Simulation summary

r²SCAN predicts that zinc cadmium mercury sulfide (Zn2CdHgS4) (P-42m) has a volume of 22.4 Å3/atom.
OFR2 gives MgHg2Te3 (Imm2) (at 4 GPa) a volume of 31.4 Å3/atom.